Formula	Space group	Functional	min. optical phonon freq. at Γ (imag. as negative) [cm-1]
Co2 Mn1 Os4 Pd1	I4/mmm	DFT (PBEsol)	-156.1
Ga1 In3 N3 Sb1	Amm2	hybrid DFT (HSE06)	59.75